Calculated properties

With r²SCAN, we obtain for NdOs₄Sb₁₂ in Im-3, #204 an average Bader charge of Nd of 1.63 e, an average Bader charge of Os of -0.71 e and an average Bader charge of Sb of 0.10 e.
Calculations on RbPbIrCl6 in P-31c with r2SCAN+rVV10 yield an average Bader charge of Rb of 0.88 e, an average Bader charge of Pb of 1.33 e, an average Bader charge of Ir of 1.07 e and an average Bader charge of Cl of -0.55 e.
With r2SCAN+rVV10, we obtain for Rb4PbU3S12 in Im-3m an average Bader charge of Rb of 0.85 e, an average Bader charge of Pb of 1.15 e, an average Bader charge of U of 2.15 e and an average Bader charge of S of -0.92 e.
Calculations on Ti₄CAs₂N in P-3m1, #164 with r²SCAN yield an average Bader charge of Ti of 1.59 e, an average Bader charge of C of -2.02 e, an average Bader charge of As of -1.22 e and an average Bader charge of N of -1.89 e.
With r²SCAN, we obtain for SrCa2Al9 in R-3m an average Bader charge of Sr of 1.27 e, an average Bader charge of Ca of 1.27 e and an average Bader charge of Al of -0.42 e.
With r²SCAN, we obtain for Li2ScAsSe4 in P2/m an average Bader charge of Li of 0.90 e, an average Bader charge of Sc of 1.80 e, an average Bader charge of As of 0.73 e and an average Bader charge of Se of -1.08 e.
Calculations on Li₂GaBO₄ in I-4, #82 with r²SCAN yield an average Bader charge of Li of 0.89 e, an average Bader charge of Ga of 1.90 e, an average Bader charge of B of 2.42 e and an average Bader charge of O of -1.53 e.
With r²SCAN, we obtain for La3MgCo in Pm-3m an average Bader charge of La of 0.81 e, an average Bader charge of Mg of -1.06 e and an average Bader charge of Co of -1.38 e.